{"compound": "In2AlGa2P3S3", "space_group": "Pmm2", "method": "DD-RSH-CAM", "computed band gap [eV]": 2.39}
{"compound": "RbCdGeAs2", "space_group": "P-1", "method": "HISS", "computed band gap [eV]": 1.56}
{"compound": "niobium oxide dibromide", "space_group": "P-1", "method": "HSE06+D3(BJ)", "computed band gap [eV]": 1.77}
{"compound": "MnFeS2", "space_group": "P-4m2", "method": "r²SCAN+D3(BJ)", "computed band gap [eV]": 0.00}
{"compound": "CaMgN12", "space_group": "F222", "method": "HLE16", "computed band gap [eV]": 3.70}
{"compound": "Zr2Pt2AlBi", "space_group": "I-42d", "system": "(110)-oriented surface, d_slab = 4.5 Å", "method": "HISS+SOC", "remark": "doubtful: so small a gap may close between the k-points", "computed band gap [eV]": 0.10}
{"compound": "Mg2Cd2S3Se", "space_group": "Pmmm", "method": "r²SCAN+D4", "computed band gap [eV]": 0.41}
{"compound": "HfTiV2Se8", "space_group": "C2/m", "method": "HSE06+D3(BJ)", "computed band gap [eV]": 0.00}
{"compound": "ZrSnTe2S2", "system": "sheet", "method": "LDA", "computed band gap [eV]": 0.00}
{"compound": "ScTiCo2", "space_group": "P4/mmm", "method": "r²SCAN", "remark": "doubtful", "computed band gap [eV]": 0.00}
{"compound": "Hf2WAl3", "space_group": "R-3m", "method": "r²SCAN", "computed band gap [eV]": 0.00}
{"compound": "VHf2NbC4", "space_group": "C2/m", "system": "(010)-oriented surface, d_slab = 7.9 Å", "method": "HSE", "computed band gap [eV]": 0.00}